Compound  Symmetry  Functional  net spin moment [μ_B/atom]
Au2Pd7Y3  I4/mmm, No. 139  r2SCAN  0.00
Ti2Bi2O7  P4_12_12, No. 92  r2SCAN+U  0.00
ordered GaSb0.5P0.5  I-42d, No. 122  r2SCAN+rVV10  0.00
In2LiGeSb  R3m, No. 160  r2SCAN+rVV10  0.00
Al2ZnC2  I-42d, No. 122  r2SCAN  0.00
LaScPd2BiSb  P-4m2  r2SCAN  0.00
KTlGa2Te3  C2/m  r2SCAN+rVV10  0.00
OsO2  Pbcn, No. 60  r2SCAN  0.00